First-principles data

Be on Si's site next to Sc on Si's site in 4H-SiC (P63mc) (4H polytype, charge -2, spin 1/2, on the hexagonal site of Si and the quasi-cubic site of Si, about Cs symmetry, nucleus: Si with 4 C at 1.86 to 1.89 Å, 4.5 Å from the atom with the most spin, mean of 2 alike) was studied in HSE (remark: the isotropic part lacks core polarization), where its isotropic hyperfine constant a(²⁹Si) equals -8.33 MHz and its ²⁹Si anisotropic hyperfine parameter b (with A∥ = a + 2b) equals -1.75 MHz.
Within PBEsol on HSE06 geometries, Hg on Si's site in beta-Si3N4 (P63/m) (charge +1, spin 3/2, about C1 symmetry, nucleus: Si with 4 N at 1.71 to 1.75 Å, 4.2 Å from the atom with the most spin, mean of 2 alike) (remark: the ground state is unsure; the isotropic part lacks core polarization) is found to have an isotropic hyperfine constant a(²⁹Si) of 5.23 MHz and a ²⁹Si anisotropic hyperfine parameter b (with A∥ = a + 2b) of 0.14 MHz.
The Se_Si-Hᵢ associate in diamond cubic elemental silicon (charge 0, spin 1/2, about C3v symmetry, nucleus: Si with 4 Si at 2.35 to 2.36 Å, 3.86 Å from the atom with the most spin, mean of 3 alike) was studied in HSE (remark: the cell is far too small for this state; the isotropic part lacks core polarization), where its isotropic hyperfine constant a(²⁹Si) equals -20.7 MHz and its ²⁹Si anisotropic hyperfine parameter b (with A∥ = a + 2b) equals -0.64 MHz.